First-principles data

Formula	Symmetry	System	Method	Remark	Mean electron effective mass [electron masses]	experimental value
orthorhombic AgCNS	Pnnm, orthorhombic	-	DFT (r2SCAN)	-	0.82	-
trigonal GaIn7S4Se4	P3m1, trigonal	-	rev-vdW-DF2	-	0.11	-
trigonal Ca2F2Te	P-3m1, trigonal	-	vdW-DF2	-	0.48	-
rosiaite-type lead metaantimonate	-	+1.5% axial strain in the [1-100] direction	DFT (LDA)	-	0.41	-
trigonal CaO8Zn7	P3m1, trigonal	-	DFT (r2SCAN)	-	0.22	-
trigonal Ge3NiPt2Zr3	P3m1, trigonal	-	hybrid DFT (HSE06)	-	0.90	-
C20H19NO4	P-1	-3.6% biaxial strain in the (010) plane, other dimensions held	r2SCAN+D3(BJ)	doubtful	5.71	-
cubic cesium hexafluorovanadate(V) (CsVF6)	F-43m, cubic	-	DFT (LDA)	doubtful	7.18	-
rhombohedral cadmium(II) selenide (CdSe)	R-3m, rhombohedral	-	vdW-DF-cx	-	0.14	CdSe (phase not stated): electron mass = 0.13 m_e (300 K, zincblende and wurtzite not distinguished)
tetragonal AlCuGa4Te8	P-42m, tetragonal	-	WC	doubtful: the gap is so narrow that the bands may be inverted	0.08	-
trigonal AsIn6N5	P31m, trigonal	-	TASK	-	0.04	-
TeO3	R-3c	-	DFT (r2SCAN)	-	0.52	-
BaO	Pm-3m	on the lattice of SrO	DFT (PBEsol)	-	0.37	unstrained BaO (phase not stated): electron mass = 0.86 m_e (500 to 700 K, polaron, Hall mobility)
monoclinic AlLaO9Y4	Cm, monoclinic	-	DFT (PBEsol)	-	0.77	-
triclinic CH8N4O4S	P-1, triclinic	at a pressure of 1 GPa	HSE06+D3(BJ)	-	4.62	-
hexagonal MoSe6W2	P-6m2, hexagonal	+1.5% (0001) biaxial strain	DFT (LDA)	-	0.72	-
MgAl2O4	R3m	-3.6% uniaxial strain along [11-20], other dimensions held	HSEsol	-	0.45	-
monoclinic CaSb4	P2_1/c, monoclinic	-	hybrid DFT (HSE06)	-	0.41	-
trigonal Bi2O6U	P-3m1, trigonal	+3% biaxial (0001) strain at constant perpendicular cell length	mTASK	-	3.60	-
Tl2SeCl4Br2	I4/mmm	-3% biaxial strain in the (001) plane	DFT (r2SCAN)	-	0.51	-
monoclinic Be4Mg2SeTe5	Cm, monoclinic	-	DFT (r2SCAN)	doubtful	0.38	-
Pb3Y2MoO9	P-3m1	-	r2SCAN-L	-	0.66	-
stannite-type CuInMn2Se4	-	-	DFT (LDA)	-	0.17	-
MgCdSe2	Amm2	-	WC	-	0.16	-